Crystal, Symmetry, Case, Functional, Remark, Unpaired electron number in the q = +2 state, Unpaired electron number in the q = +1 state, Unpaired electron number in the q = 0 state
NaInSnS4, I-4, In on Na's site, r2SCAN+rVV10 with HSE06 band edges, further charges may be stable, 0.00, 1, 0.00